Simulation summary

With r2SCAN, we obtain for Au5Mg6Ni in Cmmm a Ni 3d electron count per atom (filled states) of 9.1, a mean energy of the filled nickel 3d states measured from the Fermi level of -1.30 eV, an Au 5d electron count per atom (filled states) of 9.8 and a mean energy of the filled gold 5d states measured from the Fermi level of -5.15 eV.
Calculations on As2CrMn in P-3m1 with r2SCAN yield a Cr 3d electron count per atom (filled states) of 4.9, a mean energy of the filled chromium 3d states measured from the Fermi level of -2.29 eV, a Mn 3d electron count per atom (filled states) of 5.5, a mean energy of the filled manganese 3d states measured from the Fermi level of -3.54 eV, an As 4s electron count per atom (filled states) of 1.7 and a mean energy of the filled arsenic 4s states measured from the Fermi level of -11.41 eV.
Calculations on NiAlTeO6 in P42nm with r2SCAN+U yield a Ni 3d electron count per atom (filled states) of 8.0, a Ni 3d-band center vs. VBM (occupied states) of -3.35 eV, an Al 3p electron count per atom (filled states) of 0.6, an Al 3p-band center vs. VBM (occupied states) of -4.69 eV, a Te 5s electron count per atom (filled states) of 0.7 and a Te 5s-band center vs. VBM (occupied states) of -10.23 eV.
Calculations on Ag2Cs2Po4Zr in C222 with r2SCAN+rVV10 yield a Cs 5p electron count per atom (filled states) of 6.0, a Cs 5p-band center vs. VBM (occupied states) of -9.04 eV, a Zr 4d electron count per atom (filled states) of 3.0, a Zr 4d-band center vs. VBM (occupied states) of -1.92 eV, an Ag 4d electron count per atom (filled states) of 9.8 and an Ag 4d-band center vs. VBM (occupied states) of -4.11 eV.
Calculations on GeS4SmTl in P21/m with r2SCAN+rVV10 yield a Ge 4p electron count per atom (filled states) of 2.2, a S 3p electron count per atom (filled states) of 4.6 and a S 3p-band center vs. VBM (occupied states) of -1.98 eV.
Calculations on Bi2Sn3 in Immm with r2SCAN+rVV10 yield a Bi 6p electron count per atom (filled states) of 3.1 and a mean energy of the filled bismuth 6p states measured from the Fermi level of -2.74 eV.
With r2SCAN+rVV10, we obtain for CsRbS2 in Pnma a Cs 5p electron count per atom (filled states) of 6.0, a Cs 5p-band center vs. VBM (occupied states) of -8.42 eV, a Rb 4p electron count per atom (filled states) of 6.0, a Rb 4p-band center vs. VBM (occupied states) of -10.85 eV, a S 3p electron count per atom (filled states) of 4.9 and a S 3p-band center vs. VBM (occupied states) of -1.99 eV.
With r2SCAN, we obtain for PtRh2Sn in P4/mmm a Sn 5p electron count per atom (filled states) of 2.5 and a mean energy of the filled tin 5p states measured from the Fermi level of -4.58 eV.